DFT results

At the PBEsol ΔSCF on r2SCAN+rVV10 geometries level, a surface Al atom (bonded to 3 O, and to N of the adsorbate; 0.3 Å above the adsorbate-free surface's top heavy atom) beside intact adsorbed SiH2(NMe2)2 on clean α-Al2O3(0001) slab (at a coverage of 0.73/nm²) (remark: its lab check passed, but had no case like this; partly dissociated, with a bond stretched by over 18%; its calibration, in a metal, may not carry over; a bond of the surface opens) shows an Al 2p3/2 core ionization energy (relative to the vacuum level of the surface with no adsorbate, calibrated using one experimental peak) of 77.74 eV. According to r2SCAN ΔSCF on r2SCAN+rVV10 geometries, an Al atom (in C4H10AlO; bonded to O and C, and to 2 O of the surface) of the adsorbed product of the step O-H* + AlMe2(OiPr) → O-AlMe(OiPr)* + CH4 on hydroxylated wurtzite ZnO(10-10) with 3.0 terminal OH, 3.0 bridging OH and 3.0 H2O per nm² (at a coverage of 0.75/nm²) (remark: its lab check passed, but had no case like this; its calibration, in a metal, may not carry over; the product may have lower forms) has an Al 2p3/2 core ionization energy (relative to the vacuum level of the surface with no adsorbate, calibrated using one experimental peak) of 78.22 eV. According to PBEsol ΔSCF on r2SCAN+rVV10 geometries, a surface Al atom (bonded to 8 Al, and to Ru of the adsorbate; 0.1 Å below the adsorbate-free surface's top heavy atom; one of 2 alike) beside the adsorbed product of the step RuCp2 → Ru(C5H5)* + C5H5* on bare Al(111) surface (at a coverage of 0.91/nm²) (remark: its lab check passed, but had no case like this; the product may have lower forms) has an Al 2p3/2 core-level binding energy relative to E_F (calibrated against one experimental peak) of 72.25 eV and an Al 2p3/2 relative binding energy (substrate line set to zero) of -0.39 eV. At the RPBE ΔSCF on r2SCAN+rVV10 geometries level, an Al atom (in CH3AlCl; bonded to C and Cl, and to N and Ti of the surface) of the adsorbed product of the step AlMe2Cl → AlMeCl* + Me* on bare, unpassivated (100) TiN (at a coverage of 0.86/nm²) (remark: its lab check passed, but had no case like this; the program warned about the relaxation's electronic state; its calibration, in a metal, may not carry over; the product may have lower forms) shows an Al 2p3/2 core-level binding energy relative to E_F (calibrated against one experimental peak) of 72.95 eV. According to PBEsol ΔSCF on r2SCAN+rVV10 geometries, a surface Al atom (bonded to 6 Ru and 3 Al, and to Ru of the adsorbate; 0.2 Å below the adsorbate-free surface's top heavy atom; one of 2 alike) beside intact adsorbed (benzene)(1,3-cyclohexadiene)ruthenium on bare RuAl(110) (coverage 1.00 per nm²) (remark: its lab check passed, but had no case like this; partly dissociated, with a bond stretched by over 18%; its calibration, in a metal, may not carry over; at best metastable, as a reacted form is lower) has an Al 2p3/2 core-level binding energy relative to E_F (calibrated against one experimental peak) of 71.59 eV. At the r2SCAN ΔSCF on r2SCAN+rVV10 geometries level, an Al atom (in C2H6Al; bonded to 2 C, and to 3 Pd of the surface) of the adsorbed product of the step AlMe3 → AlMe2* + Me* on bare Pd(111) surface (at a coverage of 0.95/nm²) (remark: its lab check passed, but had no case like this; its calibration, in a metal, may not carry over; the product may have lower forms) shows an Al 2p3/2 core-level binding energy relative to E_F (calibrated against one experimental peak) of 72.57 eV. According to RPBE ΔSCF on r2SCAN+rVV10 geometries, an Al atom (in CH3Al; bonded to C, and to 4 Ta of the surface) of the adsorbed product of the step AlMe2* → AlMe* + Me* (earlier: AlMe3 monomer dissociates at its bond to Me) on bare Ta(110) (coverage 0.81 per nm²) (remark: its lab check passed, but had no case like this; its calibration, in a metal, may not carry over; the product may have lower forms) has an Al 2p3/2 core-level binding energy relative to E_F (calibrated against one experimental peak) of 72.02 eV.